Computed values

AlN, N_Al, charge +3, spin 1/2, about Cs symmetry, nucleus: Al with 4 N at 1.86 to 1.89 Å, 1.88 Å from the atom with the most spin, mean of 2 alike
functional: r²SCAN on HSE06 geometries
²⁷Al CQ: -3.96 MHz
site spin magnetisation (Voronoi-cell integration): -0.002 electrons